Computed values

DFT-r2SCAN predicts that BaHg (space group Pm-3m, #221) has a spectral reflectance R(λ) at 450 nm of 69 %, a spectral reflectance R(λ) at 550 nm of 63 %, a spectral reflectance R(λ) at 633 nm of 63 % and a spectral reflectance R(λ) at 650 nm of 63 %. r²SCAN+rVV10 gives La6GeSb2Se3 (space group C2/m, #12) a spectral reflectance R(λ) at 450 nm of 32 %, a spectral reflectance R(λ) at 550 nm of 31 %, a spectral reflectance R(λ) at 633 nm of 29 % and a spectral reflectance R(λ) at 650 nm of 29 %. DFT-r2SCAN gives SrIrPdGaSn (space group P4/nmm, #129) a spectral reflectance R(λ) at 450 nm of 49 %, a spectral reflectance R(λ) at 550 nm of 59 %, a spectral reflectance R(λ) at 633 nm of 62 % and a spectral reflectance R(λ) at 650 nm of 63 %. DFT-r2SCAN predicts that Tb2MgGe2 (space group P4/mbm, #127) has a spectral reflectance R(λ) at 450 nm of 47 %, a spectral reflectance R(λ) at 550 nm of 48 %, a spectral reflectance R(λ) at 633 nm of 46 % and a spectral reflectance R(λ) at 650 nm of 46 %.